Simulation summary

ReMo<sub>3</sub>S<sub>2</sub>Se<sub>4</sub>Te<sub>2</sub> (P3m1) by HSE06+D3(BJ) => density of states within about 0.4 eV of the Fermi level 0.174 states/eV per atom
Pt<sub>5</sub>Ni (P4/mmm), spins alternating (110) planes by r2SCAN meta-GGA => density of states within about 0.4 eV of the Fermi level 1.267 states/eV per atom, largest spin moment on one atom 0.996 μB
FePt3Ni12 (P4/mmm) by MGGAC => density of states within about 0.4 eV of the Fermi level 0.923 states/eV per atom, spin polarisation near the Fermi level -68.06 %, largest spin moment on one atom 3.208 μB
TaW<sub>4</sub>MoAs<sub>6</sub> (P3m1) by HSE06 hybrid DFT => density of states within about 0.4 eV of the Fermi level 0.802 states/eV per atom
Co<sub>6</sub>Sn<sub>5</sub>Al (Cmmm), spins ferromagnetic by r2SCAN meta-GGA => density of states within about 0.4 eV of the Fermi level 0.236 states/eV per atom, spin polarisation near the Fermi level 12.82 %, largest spin moment on one atom 1.019 μB
Sn3Hg3Se2Te4 (C2/m), C2/m order with 33% unlike pairs by vdW-DF-C09 => density of states within about 0.4 eV of the Fermi level 0.373 states/eV per atom
NbCu2CoAl2 (Pmma) by DFT-LDA => density of states within about 0.4 eV of the Fermi level 0.547 states/eV per atom
Mn6B2Si (Immm) by v2-sregTM => density of states within about 0.4 eV of the Fermi level 1.077 states/eV per atom
CoPt<sub>4</sub>Ni<sub>3</sub>Si<sub>4</sub> (Pm), -3% biaxial strain in the (001) plane by r2SCAN meta-GGA => density of states within about 0.4 eV of the Fermi level 0.263 states/eV per atom, energy relative to the unstrained cell 21.53 meV/atom, mean in-plane stress, positive in tension -9.014 GPa
TaNb (I41/amd) by HSE06 hybrid DFT => density of states within about 0.4 eV of the Fermi level 1.153 states/eV per atom
UNi<sub>2</sub>Si<sub>2</sub> (I4/mmm) by HISS => density of states within about 0.4 eV of the Fermi level 0.353 states/eV per atom, largest spin moment on one atom 1.918 μB
RuCrSb<sub>2</sub> (Pmc2<sub>1</sub>), spins parallel by DFT (PBEsol) => density of states within about 0.4 eV of the Fermi level 0.616 states/eV per atom, spin polarisation near the Fermi level 0.15 %, largest spin moment on one atom 2.671 μB
VNi<sub>6</sub>Ge<sub>6</sub> (P6/mmm), on the lattice of HfNi6Ge6 by r2SCAN meta-GGA => density of states within about 0.4 eV of the Fermi level 0.484 states/eV per atom, spin polarisation near the Fermi level -7.32 %, shear modulus (Hill average) 69.47 GPa, Young's modulus (Hill average) 179.3 GPa, elastic constant C11 211.7 GPa, elastic constant C12 91.41 GPa
NpNi2Si2 (I4/mmm) by HLE17 => density of states within about 0.4 eV of the Fermi level 1.057 states/eV per atom, largest spin moment on one atom 4.214 μB
Sr<sub>2</sub>PtAuGa<sub>12</sub> (I4/mmm) by r²SCAN+SOC => density of states within about 0.4 eV of the Fermi level 0.267 states/eV per atom
Pt<sub>10</sub>AlGaAs<sub>2</sub> (I4/mmm), on the lattice of Ni10AlGaAs2 by HSE06 hybrid DFT => density of states within about 0.4 eV of the Fermi level 0.087 states/eV per atom
ZrCoSi (Pnma), +1.5% biaxial strain in the (100) plane by r²SCAN+SOC => density of states within about 0.4 eV of the Fermi level 0.677 states/eV per atom
IrAlO<sub>4</sub> (Pmmm), Pmmm order with 0% unlike pairs by HSEsol => density of states within about 0.4 eV of the Fermi level 0.185 states/eV per atom, spin polarisation near the Fermi level 30.78 %, largest spin moment on one atom 0.595 μB
MgAgZn<sub>2</sub>S<sub>4</sub> (Ama2) by rev-vdW-DF2 => density of states within about 0.4 eV of the Fermi level 0.395 states/eV per atom
MnCo2Pt8 (C2/m) by DFT (PBEsol) => density of states within about 0.4 eV of the Fermi level 1.148 states/eV per atom, spin polarisation near the Fermi level -16.24 %, largest spin moment on one atom 3.537 μB
Ru3Ir (P3m1), -3.6% biaxial strain in the (0001) plane by DFT (PBEsol) => density of states within about 0.4 eV of the Fermi level 0.810 states/eV per atom, energy relative to the unstrained cell 97.35 meV/atom, mean in-plane stress, positive in tension -34.26 GPa
Ruddlesden–Popper Sr<sub>4</sub>V<sub>3</sub>O<sub>10</sub> by DFT (PBEsol) (remark: not the ground state) => density of states within about 0.4 eV of the Fermi level 0.321 states/eV per atom, spin polarisation near the Fermi level 19.07 %, largest spin moment on one atom 0.369 μB
MgNiGaO4 (Imma) by LDA+U => density of states within about 0.4 eV of the Fermi level 0.114 states/eV per atom, spin polarisation near the Fermi level 99.48 %, largest spin moment on one atom 1.194 μB
AuGeSb (P2<sub>1</sub>3), on the lattice of AuSnSb by DFT (PBEsol) => density of states within about 0.4 eV of the Fermi level 0.471 states/eV per atom
PtSn<sub>2</sub>Nb<sub>2</sub>S<sub>10</sub> (P-3m1), at 6 GPa by r²SCAN+rVV10 => density of states within about 0.4 eV of the Fermi level 0.250 states/eV per atom
In<sub>3</sub>N<sub>2</sub>Sb (P31m) by vdW-DF-C09 => density of states within about 0.4 eV of the Fermi level 0.217 states/eV per atom
PtNiSi<sub>2</sub> (Pm) by AM05 => density of states within about 0.4 eV of the Fermi level 0.291 states/eV per atom
SrRh<sub>2</sub>SiGe (Cm) by r2SCAN meta-GGA => density of states within about 0.4 eV of the Fermi level 0.316 states/eV per atom, energy relative to the I4mm order 2.821 meV/atom
monoclinic Mo4ReS9Te (Cm), -2.4% biaxial strain in the (001) plane by r²SCAN+D3(BJ) => density of states within about 0.4 eV of the Fermi level 0.406 states/eV per atom, spin polarisation near the Fermi level 17.96 %, largest spin moment on one atom 0.502 μB
CoCu4Al7 (Cmm2), at 16 GPa by DFT-LDA => density of states within about 0.4 eV of the Fermi level 0.372 states/eV per atom
CuGa<sub>2</sub>Te<sub>4</sub> (Fmm2) by DFT (PBEsol) => density of states within about 0.4 eV of the Fermi level 0.426 states/eV per atom
Cu2SiTe3 (Cm), Cm order by DFT-LDA => density of states within about 0.4 eV of the Fermi level 0.345 states/eV per atom